Calculated properties

Within DFT-HSE06, interstitial hydrogen close to the interface of SiO$_2$ with the (001) face of silicon (model 3) (5.6 Å deep in the amorphous SiO$_2$ measured from interface #1, number of bonds: 1 to O for charge +1 e, 1 to Si for charge -1 e) (remark: one site in one model; its depth differs with its charge) is found to have a total spin magnetisation in charge state -1 of 0.00 μB, a shortest bond length of the H atom, to Si, charge state -1 of 1.495 Å and an atomic charge of H in the intrinsic atomic orbital basis, charge state -1 of -0.24 e. near-interfacial V_O defect with one N atom added, a-SiO$_2$ on a-InGaZnO$_4$ (a-InGaZnO$_4$ side of interface 1, d = 1.3 Å) was studied in DFT-HSE06 (remark: one site in one model), where its total spin magnetisation in charge state 0 equals 1 μB, its shortest bond length of the N atom, to Ga, charge state 0 equals 1.905 Å, its atomic charge of N in the intrinsic atomic orbital basis, charge state 0 equals -0.67 e and its max. Hirshfeld spin per atom (N, q = 0) equals 0.82 μB. interstitial C near SiO$_2$ on the (0001) and (000-1) faces of 4H-SiC (6.1 Å into the 4H-SiC from interface 2, the C face, (000-1), of 4H-SiC against SiO2, bonded to 1 C + 2 Si at charge +2, bonded to 4 Si at charge -2) was studied in DFT-HSE06 (remark: one site in one model), where its total spin magnetisation in charge state 0 equals 2 μB, its shortest bond length of the C atom, to C, charge state 0 equals 1.361 Å, its atomic charge of C in the intrinsic atomic orbital basis, charge state 0 equals -0.64 e and its max. Hirshfeld spin per atom (C, q = 0) equals 0.54 μB.